First-principles data

Within r2SCAN on r2SCAN+rVV10 geometries, a surface Ir atom (bonded to 9 Ir, and to C and Al of the adsorbate; 0.2 Å above the adsorbate-free surface's top heavy atom) beside intact adsorbed AlMe2Cl on bare Ir(111) (coverage 0.98 per nm²) (remark: partly dissociated, with a bond stretched by over 18%) is found to have a Bader atomic charge q(Ir) in the electronic ground state of -0.21 e and a Bader charge of Ir with the core hole (hole charge included) of -0.33 e.